Computed values

* amorphous In-Zn-O with In:Zn = 5:1, In atom (bonded to 6 O; 2.16 Å from the defect) at an O vacancy with one H 4.1 Å away (charge +1; as H on metal; the missing O was bonded to 4 In; the metals nearest to the vacant site are In at 2.2 Å, In at 2.3 Å, In at 2.5 Å, In at 2.7 Å and Zn at 2.9 Å): HSE06 on r²SCAN geometries (remark: such values missed their lab check, which had only other elements; a learned potential made the glass) quadrupole coupling C_Q of ¹¹⁵In -331 MHz